Computed values

Crystal, Space group, Case, Theory, Result
1T-PtSe2, P-3m1, -0.5% uniaxial strain along [11-20], r²SCAN+rVV10, density of states within about 0.2 eV of the Fermi level 0.151 states/eV per atom; mean Fermi velocity 3.425 10⁵ m/s
Fe3Pd3Pt2Ni2, Pm, +3.6% shear strain between [100] and [010], DFT (PBEsol), net moment 1.17 μB per atom
CaLaSe2, P4/mmm, -, v2-sregTM, calculated band gap 0.00 eV
Pu4BiP3, Pm-3m, -, PET-OMat-S (machine-learned potential), energy of formation -0.89 eV per atom